First-principles data

[r²SCAN (VASP)] copper (111) surface with adsorbed O from an O2 exposure of 1000 × 10⁻⁶ Torr·s at 250 K: adsorption energy of the last O atoms = -1.71 eV, mean O adsorption energy = -1.77 eV